First-principles data

With rVV10, we obtain for an isolated sheet of MgMn2O8 (magnesium manganese oxide) (space group No. 164) (3-layer-thick film) (remark: doubtful) an electron effective mass of 3.79 mₑ.

Calculations on ordered MgTe0.75S0.25 (space group No. 38) with SOGGA yield an electron effective mass of 0.23 mₑ.

Calculations on SrPbSe2 (strontium lead selenide) (space group No. 166) with DFT (r2SCAN) yield an electron effective mass of 0.24 mₑ.

Calculations on PdGeSe3 (space group No. 12) with mTASK yield an electron effective mass of 0.46 mₑ.